crystal & system & functional & remark & result \\
\hline
gas-phase oxidative addition Ir(hfac)(CO)2 + N2H4 → Ir(hfac)(NH2)2(CO)2 & hfac: hexafluoroacetylacetonate & transition-state theory with Eckart tunneling on ωB97M-V//ωB97X-D3(BJ) & this method missed its lab check on rates; spin-contaminated; may be far slower at low pressure & log10 of the reaction efficiency k/k_coll at 100 °C in the high-pressure limit -30.7; log10 of the reaction efficiency k/k_coll at 200 °C in the high-pressure limit -25.3; log10 of the reaction efficiency k/k_coll at 300 °C in the high-pressure limit -21.8; log10 of the reaction efficiency k/k_coll at 400 °C in the high-pressure limit -19.3 \\
gas-phase ligand exchange NiH(tmeda)Cl + BH3 → NiH2(tmeda) + BH2Cl & tmeda: tetramethylethylenediamine & transition-state theory with Eckart tunneling on ωB97M-V//ωB97X-D3(BJ) & not checked against measurements; in ωB97M-V at 300 °C it's limited by the products' separation, so only an upper bound; a ground state's spin is unsure; needs a change of spin, so may be far slower; overstated, as the saddle lies below the reactants; the pair may be trapped as a complex & log10 of the per-collision reaction probability at 100 °C for the triplet pathway in the high-pressure limit -7.4; log10 of the per-collision reaction probability at 200 °C for the triplet pathway in the high-pressure limit -5.9; log10 of the per-collision reaction probability at 300 °C for the triplet pathway in the high-pressure limit -5.0; log10 of the per-collision reaction probability at 400 °C for the triplet pathway in the high-pressure limit -4.3 \\
gas-phase abstraction Ti(CH3)2Cp2 + O → Ti(CH2)(CH3)Cp2 + OH & - & transition-state theory with Eckart tunneling on ωB97M-V//ωB97X-D3(BJ) & not checked against measurements & log10 of the reaction efficiency k/k_coll at 100 °C in the high-pressure limit -2.4; log10 of the reaction efficiency k/k_coll at 200 °C in the high-pressure limit -2.6; log10 of the reaction efficiency k/k_coll at 300 °C in the high-pressure limit -2.6; log10 of the reaction efficiency k/k_coll at 400 °C in the high-pressure limit -2.7 \\